With DFT (PBEsol), we obtain for SrCe<sub>2</sub>Au<sub>6</sub>Ge<sub>6</sub> (Fmmm, No. 69) (remark: doubtful: the cell and its end members may not have kept one structure) an enthalpy of mixing ΔH<sub>mix</sub> from the I4/mmm end members CeAu<sub>2</sub>Ge<sub>2</sub> and SrAu<sub>2</sub>Ge<sub>2</sub> of 3.743 meV/atom.